DFT results

AM05 run on CaAgCu (space group P4/nmm, #129) (remark: doubtful: it includes the strain energy of another functional's geometry) finished: formation energy per atom = -0.07 eV/atom
optB86b-vdW run on PtIrSi (space group P4/nmm, #129) finished: formation energy per atom = -0.44 eV/atom